Computed values

Task: estimate the r2SCAN-D4//ωB97X-D3(BJ) result for TaBr₅ + SiH₃N(CH₃)₂ → Ta(N(CH₃)₂)Br₄ + SiH₃Br (ligand exchange, gas phase) (remark: not checked against measurements).
Answer: activation enthalpy at 298 K (from separated reactants, singlet path) 28.7 kJ/mol